{"compound": "Ga8Te4Se3S", "space_group": "P3m1, no. 156", "method": "PBEsol+D3(BJ)", "remark": "doubtful: it includes the strain energy of another functional's geometry", "mixing energy relative to Ga2TeSe and Ga2TeS in the P-6m2 structure [meV atom⁻¹]": 1.077}